Computed values

According to hybrid DFT (HSE06), Tl2YBiS4 [P2/m] has a calculated bandgap of 1.31 eV.

At the hybrid DFT (HSE06) level, Cu1 In1 Se1 Te2 Zr1 [Cmcm] shows a calculated bandgap of 0.13 eV.

According to hybrid DFT (HSE06), francium thulium mercury selenide (FrTmHgSe3) [Cmcm] (remark: 4f levels left out) has a calculated bandgap of 2.25 eV.

According to hybrid DFT (HSE06), Si2(CN2)N2 [Aea2] has a calculated bandgap of 5.77 eV.

According to hybrid DFT (HSE06), MnUO4 (manganese uranate) [Imma] has a calculated bandgap of 1.95 eV.

At the hybrid DFT (HSE06) level, BaMnPoO6 [P312] shows a calculated bandgap of 3.04 eV.

At the GW (G₀W₀@r²SCAN) level, C1 Cs3 O8 V1 [Cm] shows a calculated bandgap of 5.45 eV.

According to DFT (r2SCAN), LaRh4Sn6 [I-42m] has a calculated bandgap of 0.00 eV.